Relaxed structures from a DFT study of B on Al's site at the Al core of the 30° Shockley partial in AlAs (F-43m)

They can include metastable forms and reference structures, such as a clean host or a free molecule. Learned potentials proposed many of the starting structures, and made any amorphous part.

The defect in the perfect supercell (Al287As288B, charge -2), relaxed in r2SCAN:
576
Lattice="20.8685 -19.675 0 20.8685 19.675 0 0 0 16.0646" pbc="T T T"
As 11.594 -10.661 -0.002
Al 13.913 -9.84 -0.001
As 13.913 -7.379 -0.001
Al 9.272 -6.56 -0.001
Al 16.232 -6.558 -0.002
As 9.273 -4.1 -0.002
As 16.231 -4.098 -0.002
As 37.097 -4.1 -0.001
Al 4.635 -3.279 -0.001
Al 11.592 -3.279 -0.001
Al 18.549 -3.276 -0.001
As 4.636 -0.819 -0.001
As 11.592 -0.819 -0.001
As 18.548 -0.815 -0.001
As 25.506 -0.82 -0.002
As 39.414 -0.822 -0.002
Al 13.911 0.002 -0.001
Al 20.867 0.003 -0.001
As 13.911 2.462 -0.001
As 20.866 2.462 -0.001
As 27.825 2.457 -0.002
Al 16.228 3.287 0
Al 23.186 3.28 -0.001
As 9.276 5.745 -0.001
As 16.227 5.748 -0.001
As 23.185 5.74 -0.001
Al 18.547 6.563 -0.001
Al 25.505 6.558 -0.001
Al 32.462 6.553 -0.002
As 11.593 9.021 -0.001
As 18.544 9.022 -0.001
As 25.503 9.017 -0.001
Al 20.863 9.839 -0.001
Al 27.823 9.834 -0.001
As 20.859 12.298 -0.001
As 27.821 12.295 -0.001
Al 23.179 13.117 0
As 23.184 15.576 -0.001
Al 33.614 -6.553 1.931
Al 19.709 -16.395 2.007
As 19.712 -13.935 2.006
As 26.666 -13.935 2.007
Al 15.072 -13.121 2.006
Al 22.031 -13.114 2.006
As 15.073 -10.66 2.006
As 22.036 -10.654 2.005
As 28.986 -10.655 2.007
Al 10.434 -9.84 2.007
Al 17.392 -9.838 2.006
Al 24.356 -9.834 2.004
As 10.432 -7.38 2.007
As 17.394 -7.378 2.006
As 24.374 -7.375 1.998
As 31.305 -7.378 2.008
Al 12.752 -6.559 2.007
Al 19.714 -6.556 2.006
Al 26.702 -6.559 1.989
As 5.794 -4.1 2.007
As 12.752 -4.099 2.007
As 19.71 -4.096 2.007
As 26.671 -4.1 2.004
As 33.623 -4.101 2.007
Al 8.113 -3.279 2.007
Al 15.071 -3.278 2.007
Al 22.029 -3.277 2.006
Al 28.988 -3.282 2.007
Al 35.939 -3.281 2.006
As 1.155 -0.821 2.006
As 8.114 -0.819 2.006
As 15.07 -0.818 2.007
As 22.027 -0.818 2.007
As 28.988 -0.825 2.004
As 35.94 -0.823 2.006
Al 3.475 -0.001 2.006
Al 10.433 0.003 2.006
Al 17.388 0.006 2.008
Al 24.347 0 2.007
Al 31.316 -0.033 1.989
Al 38.257 -0.001 2.007
As 31.309 2.433 1.998
As 3.477 2.46 2.006
As 10.433 2.463 2.006
As 17.387 2.467 2.008
As 24.346 2.46 2.007
As 38.259 2.458 2.006
Al 5.795 3.281 2.007
Al 12.752 3.285 2.006
Al 19.707 3.284 2.008
Al 26.666 3.278 2.007
Al 33.623 3.269 2.003
As 12.75 5.746 2.006
As 19.705 5.743 2.008
As 26.664 5.737 2.007
As 33.623 5.73 2.005
Al 8.116 6.561 2.007
Al 15.057 6.595 1.991
Al 22.024 6.561 2.008
Al 28.985 6.553 2.006
As 22.022 9.02 2.008
As 28.983 9.013 2.007
As 15.044 9.067 1.972
Al 10.435 9.84 2.006
Al 17.373 9.85 1.999
Al 24.342 9.837 2.007
As 17.335 12.306 1.972
As 24.339 12.297 2.008
Al 19.671 13.117 1.992
Al 26.66 13.115 2.008
As 19.701 15.575 2.006
Al 22.022 16.394 2.006
As 20.868 -17.215 4.015
Al 23.187 -16.395 4.015
As 16.233 -13.937 4.014
As 23.188 -13.935 4.015
Al 18.552 -13.115 4.014
Al 25.507 -13.116 4.015
As 11.595 -10.661 4.014
As 18.554 -10.656 4.014
As 25.509 -10.656 4.015
Al 13.914 -9.839 4.014
Al 20.874 -9.835 4.013
Al 27.828 -9.837 4.015
As 13.915 -7.379 4.015
As 20.881 -7.375 4.011
As 27.832 -7.378 4.014
Al 9.271 -6.561 4.016
Al 16.234 -6.558 4.015
Al 23.203 -6.558 4.008
Al 30.149 -6.557 4.016
As 9.273 -4.1 4.015
As 16.232 -4.097 4.015
As 23.191 -4.098 4.013
As 30.145 -4.1 4.016
As 37.097 -4.099 4.015
Al 4.632 -3.281 4.014
Al 11.592 -3.279 4.015
Al 18.55 -3.275 4.016
Al 25.51 -3.281 4.013
Al 32.463 -3.284 4.015
As 4.634 -0.821 4.014
As 11.592 -0.818 4.014
As 18.548 -0.814 4.017
As 25.51 -0.821 4.013
As 32.465 -0.826 4.014
As 39.417 -0.819 4.015
Al -0.002 0 4.015
Al 6.953 -0.001 4.015
Al 13.911 0.004 4.015
Al 20.868 0.003 4.016
Al 27.829 -0.003 4.013
Al 34.782 -0.003 4.014
As 6.954 2.459 4.015
As 13.91 2.465 4.014
As 20.866 2.464 4.016
As 27.827 2.456 4.013
As 34.782 2.457 4.014
Al 9.273 3.28 4.015
Al 16.224 3.298 4.011
Al 23.186 3.281 4.016
Al 30.15 3.265 4.008
Al 37.1 3.279 4.014
As 9.273 5.739 4.015
As 23.183 5.741 4.017
As 30.147 5.727 4.012
As 16.216 5.764 4.004
Al 11.591 6.562 4.015
Al 18.54 6.569 4.012
Al 25.504 6.558 4.016
Al 32.464 6.553 4.014
As 11.592 9.02 4.015
As 18.534 9.028 4.009
As 25.501 9.018 4.016
Al 20.855 9.842 4.012
Al 27.822 9.833 4.016
Al 13.906 9.851 4.007
As 13.897 12.308 3.976
As 20.84 12.301 4.005
As 27.819 12.294 4.017
Al 16.216 13.117 4.007
Al 23.167 13.115 4.011
As 23.181 15.575 4.014
Al 18.545 16.396 4.015
Al 19.709 -16.395 6.023
As 19.71 -13.935 6.023
As 26.665 -13.936 6.023
Al 15.074 -13.117 6.023
Al 22.029 -13.115 6.023
As 15.075 -10.657 6.023
As 22.031 -10.655 6.023
As 28.984 -10.657 6.024
Al 17.394 -9.836 6.023
Al 24.35 -9.837 6.024
As 10.433 -7.381 6.023
As 17.398 -7.376 6.022
As 24.353 -7.377 6.023
As 31.306 -7.379 6.024
Al 12.753 -6.559 6.023
Al 19.72 -6.557 6.023
Al 26.671 -6.558 6.024
Al 33.622 -6.559 6.023
As 5.792 -4.101 6.023
As 12.752 -4.099 6.023
As 19.712 -4.096 6.022
As 26.668 -4.099 6.023
As 33.624 -4.102 6.023
Al 8.111 -3.281 6.023
Al 15.071 -3.277 6.023
Al 22.032 -3.279 6.023
Al 28.986 -3.28 6.023
Al 35.94 -3.279 6.023
As 1.157 -0.82 6.023
As 8.113 -0.821 6.023
As 15.07 -0.816 6.023
As 22.03 -0.819 6.023
As 28.986 -0.821 6.023
As 35.941 -0.82 6.023
Al 3.476 -0.001 6.023
Al 10.432 0 6.023
Al 17.386 0.013 6.023
Al 24.35 -0.001 6.023
Al 31.306 -0.005 6.023
Al 38.259 0.001 6.023
As 3.477 2.459 6.023
As 10.432 2.46 6.023
As 17.381 2.477 6.023
As 24.348 2.459 6.023
As 31.306 2.454 6.023
As 38.259 2.46 6.023
Al 5.795 3.279 6.023
Al 12.75 3.283 6.023
Al 19.704 3.288 6.023
Al 26.668 3.276 6.023
Al 33.624 3.276 6.023
As 12.749 5.743 6.023
As 19.699 5.748 6.023
As 26.666 5.736 6.023
As 33.624 5.736 6.023
Al 28.988 6.548 6.023
Al 8.114 6.559 6.024
Al 15.064 6.573 6.023
Al 22.02 6.563 6.023
As 15.06 9.033 6.023
As 22.015 9.024 6.023
As 28.985 9.01 6.023
Al 10.434 9.837 6.023
Al 17.38 9.844 6.023
Al 24.337 9.838 6.023
Al 31.303 9.833 6.023
As 17.372 12.302 6.023
As 24.327 12.298 6.023
Al 19.693 13.118 6.023
Al 26.652 13.114 6.023
As 19.704 15.577 6.023
Al 22.022 16.395 6.023
As 20.868 -17.215 8.032
Al 23.187 -16.395 8.032
As 16.233 -13.937 8.031
As 23.188 -13.935 8.032
Al 18.552 -13.116 8.032
Al 25.507 -13.115 8.032
As 11.595 -10.661 8.031
As 18.554 -10.655 8.032
As 25.509 -10.656 8.032
Al 13.914 -9.839 8.031
Al 20.874 -9.835 8.033
Al 27.828 -9.837 8.033
As 13.915 -7.379 8.03
As 20.88 -7.375 8.034
As 27.832 -7.378 8.033
Al 9.271 -6.561 8.03
Al 16.235 -6.558 8.03
Al 23.203 -6.558 8.038
Al 30.149 -6.558 8.032
As 9.273 -4.1 8.03
As 16.232 -4.097 8.03
As 23.191 -4.098 8.032
As 30.145 -4.1 8.031
As 37.096 -4.099 8.032
Al 4.632 -3.281 8.031
Al 11.592 -3.279 8.031
Al 18.55 -3.275 8.03
Al 25.51 -3.281 8.033
Al 32.463 -3.284 8.031
As 4.634 -0.821 8.032
As 11.592 -0.818 8.031
As 18.548 -0.813 8.028
As 25.509 -0.821 8.032
As 32.465 -0.826 8.033
As 39.417 -0.819 8.031
Al -0.001 0 8.032
Al 6.953 -0.001 8.031
Al 13.911 0.004 8.031
Al 20.868 0.003 8.03
Al 27.829 -0.003 8.033
Al 34.782 -0.003 8.032
As 6.954 2.459 8.031
As 13.91 2.465 8.031
As 20.866 2.464 8.029
As 27.827 2.456 8.032
As 34.782 2.457 8.032
Al 9.273 3.28 8.032
Al 16.224 3.298 8.035
Al 23.186 3.281 8.03
Al 30.15 3.264 8.038
Al 37.1 3.279 8.032
As 9.273 5.739 8.031
As 23.183 5.741 8.029
As 30.147 5.727 8.034
As 16.217 5.763 8.042
Al 11.591 6.562 8.032
Al 18.54 6.568 8.034
Al 25.504 6.558 8.03
Al 32.464 6.553 8.033
As 11.592 9.02 8.032
As 18.534 9.028 8.037
As 25.501 9.018 8.029
Al 20.855 9.842 8.034
Al 27.822 9.833 8.03
Al 13.906 9.851 8.04
As 20.84 12.301 8.042
As 27.819 12.294 8.029
Al 16.216 13.117 8.04
Al 23.166 13.115 8.036
As 23.181 15.575 8.032
Al 18.546 16.396 8.032
As 13.897 12.308 8.071
Al 19.709 -16.395 10.04
As 19.712 -13.935 10.04
As 26.666 -13.935 10.04
Al 15.072 -13.121 10.04
Al 22.031 -13.114 10.041
As 15.073 -10.66 10.04
As 22.035 -10.654 10.041
As 28.986 -10.655 10.041
Al 10.434 -9.841 10.039
Al 17.392 -9.838 10.04
Al 24.356 -9.834 10.043
As 10.433 -7.38 10.038
As 17.394 -7.378 10.039
As 24.373 -7.374 10.048
As 31.305 -7.378 10.04
Al 12.752 -6.559 10.039
Al 19.714 -6.556 10.04
As 5.794 -4.1 10.039
As 12.752 -4.099 10.039
As 19.71 -4.096 10.038
As 26.671 -4.1 10.042
As 33.623 -4.101 10.039
Al 8.113 -3.279 10.039
Al 15.071 -3.278 10.039
Al 22.029 -3.277 10.039
Al 28.988 -3.282 10.04
Al 35.939 -3.281 10.041
As 1.155 -0.821 10.041
As 8.114 -0.819 10.039
As 15.07 -0.818 10.038
As 22.027 -0.818 10.038
As 28.988 -0.825 10.043
As 35.94 -0.823 10.04
Al 3.474 -0.001 10.04
Al 10.433 0.003 10.04
Al 17.388 0.006 10.038
Al 24.347 0 10.039
Al 38.258 -0.001 10.04
As 31.31 2.433 10.048
As 3.477 2.46 10.04
As 10.433 2.463 10.04
As 17.387 2.467 10.037
As 24.346 2.46 10.038
As 38.259 2.458 10.04
Al 5.795 3.281 10.04
Al 12.752 3.285 10.04
Al 19.707 3.284 10.038
Al 26.666 3.278 10.039
Al 33.623 3.269 10.043
As 12.75 5.746 10.041
As 19.705 5.743 10.038
As 26.664 5.737 10.038
As 33.623 5.73 10.041
Al 8.116 6.561 10.04
Al 22.024 6.56 10.038
Al 28.985 6.553 10.039
As 22.022 9.02 10.038
As 28.983 9.013 10.038
Al 10.435 9.84 10.041
Al 17.373 9.849 10.048
Al 24.342 9.837 10.038
As 24.339 12.297 10.038
Al 26.66 13.115 10.038
As 19.701 15.575 10.041
Al 22.022 16.394 10.04
Al 26.701 -6.559 10.057
Al 33.614 -6.553 10.116
Al 31.316 -0.034 10.057
Al 15.058 6.595 10.055
As 15.044 9.067 10.075
As 17.334 12.306 10.075
Al 19.67 13.117 10.056
As 20.868 -17.215 12.048
Al 23.188 -16.393 12.049
As 16.231 -13.943 12.048
As 23.192 -13.933 12.049
Al 18.55 -13.119 12.048
Al 25.512 -13.11 12.049
As 11.594 -10.661 12.047
As 18.552 -10.658 12.047
Al 13.913 -9.84 12.047
Al 20.872 -9.836 12.048
As 13.913 -7.379 12.047
As 20.876 -7.376 12.047
Al 9.272 -6.56 12.047
Al 16.233 -6.558 12.047
Al 23.198 -6.557 12.049
As 9.273 -4.1 12.047
As 16.231 -4.098 12.047
As 23.19 -4.098 12.047
As 30.146 -4.101 12.048
As 37.097 -4.099 12.048
Al 4.635 -3.279 12.047
Al 11.592 -3.279 12.047
Al 18.549 -3.276 12.047
Al 25.509 -3.279 12.048
As 4.636 -0.819 12.047
As 11.592 -0.819 12.047
As 18.548 -0.815 12.046
As 25.506 -0.82 12.047
As 39.414 -0.822 12.048
Al -0.004 0 12.049
Al 6.955 0.002 12.048
Al 13.911 0.002 12.047
Al 20.867 0.003 12.047
Al 27.826 -0.003 12.049
As 6.956 2.463 12.048
As 13.911 2.462 12.047
As 20.866 2.462 12.046
As 27.825 2.457 12.047
Al 9.274 3.284 12.049
Al 16.228 3.287 12.046
Al 23.186 3.28 12.047
Al 30.147 3.268 12.049
Al 37.097 3.27 12.049
As 9.276 5.745 12.048
As 16.226 5.748 12.047
As 23.185 5.74 12.046
As 30.145 5.73 12.047
Al 11.594 6.562 12.049
Al 18.547 6.563 12.048
Al 25.504 6.558 12.047
Al 32.462 6.553 12.048
As 11.593 9.021 12.048
As 18.544 9.022 12.047
As 25.503 9.017 12.046
Al 20.863 9.838 12.048
Al 27.823 9.834 12.047
As 20.858 12.298 12.047
As 27.821 12.295 12.046
Al 23.179 13.116 12.046
As 23.184 15.576 12.047
Al 18.547 16.395 12.05
As 25.52 -10.65 12.05
Al 27.841 -9.827 12.054
As 27.886 -7.37 12.069
Al 30.225 -6.553 12.083
Al 32.484 -3.359 12.083
As 32.477 -0.881 12.07
Al 34.778 -0.02 12.053
As 34.78 2.443 12.05
Al 13.882 9.904 12.097
Al 16.158 13.123 12.098
As 13.777 12.392 12.276
Al 19.7 -16.406 14.056
As 19.707 -13.944 14.055
As 26.684 -13.917 14.056
Al 15.072 -13.121 14.055
Al 22.027 -13.118 14.056
As 15.073 -10.66 14.055
As 22.032 -10.657 14.055
As 29.032 -10.611 14.056
Al 10.433 -9.841 14.055
Al 17.392 -9.838 14.055
Al 24.353 -9.835 14.056
Al 31.363 -9.771 14.056
As 10.433 -7.38 14.055
As 17.394 -7.378 14.055
As 24.363 -7.376 14.055
As 31.572 -7.283 14.056
Al 12.752 -6.559 14.055
Al 19.714 -6.557 14.055
Al 26.686 -6.559 14.056
B 33.62 -6.557 14.056
As 33.621 -4.384 14.056
As 5.794 -4.1 14.055
As 12.752 -4.099 14.055
As 19.709 -4.096 14.055
As 26.669 -4.099 14.055
Al 35.898 -3.358 14.056
Al 8.113 -3.28 14.055
Al 15.071 -3.278 14.055
Al 22.029 -3.278 14.055
Al 28.988 -3.282 14.056
As 35.913 -0.88 14.055
As 1.16 -0.817 14.055
As 8.114 -0.819 14.055
As 15.07 -0.818 14.055
As 22.027 -0.818 14.055
As 28.986 -0.823 14.055
Al 3.479 0.005 14.056
Al 10.433 0.001 14.055
Al 17.388 0.006 14.055
Al 24.346 0.001 14.055
Al 31.31 -0.021 14.056
Al 38.236 -0.031 14.056
As 31.306 2.442 14.055
As 38.248 2.436 14.055
As 3.484 2.467 14.055
As 10.433 2.461 14.055
As 17.387 2.466 14.055
As 24.345 2.46 14.055
Al 5.804 3.293 14.055
Al 12.751 3.281 14.055
Al 19.707 3.283 14.055
Al 26.665 3.278 14.055
Al 33.622 3.27 14.055
As 12.752 5.74 14.055
As 19.706 5.742 14.055
As 26.664 5.737 14.055
As 33.622 5.731 14.055
Al 8.137 6.592 14.056
Al 15.067 6.564 14.055
Al 22.026 6.56 14.055
Al 28.985 6.552 14.055
As 15.069 9.022 14.056
As 22.024 9.019 14.055
As 28.983 9.013 14.055
Al 17.385 9.841 14.056
Al 24.343 9.837 14.055
As 17.386 12.299 14.056
As 24.339 12.297 14.055
Al 19.703 13.119 14.056
Al 26.66 13.115 14.055
As 19.708 15.578 14.056
Al 22.027 16.398 14.056
As 13.777 12.393 15.835
As 27.887 -7.371 16.041
Al 30.226 -6.552 16.029
Al 32.484 -3.359 16.029
As 32.476 -0.881 16.041
Al 13.881 9.905 16.014
Al 16.158 13.123 16.015
As 20.868 -17.215 16.063
Al 23.188 -16.393 16.063
As 16.231 -13.943 16.062
As 23.192 -13.933 16.062
Al 18.549 -13.119 16.063
Al 25.513 -13.11 16.062
As 18.553 -10.658 16.062
As 25.52 -10.65 16.061
Al 20.872 -9.836 16.063
Al 27.842 -9.828 16.058
As 20.877 -7.376 16.063
Al 23.198 -6.558 16.062
As 23.19 -4.098 16.063
As 30.146 -4.1 16.063
Al 25.509 -3.279 16.062
Al -0.004 0 16.062
Al 6.955 0.002 16.063
Al 27.826 -0.003 16.063
Al 34.778 -0.02 16.058
As 34.78 2.443 16.06
As 6.956 2.463 16.063
Al 9.274 3.284 16.062
Al 30.147 3.268 16.062
Al 37.096 3.27 16.062
As 30.145 5.73 16.063
Al 11.594 6.562 16.062
Al 18.546 16.394 16.062
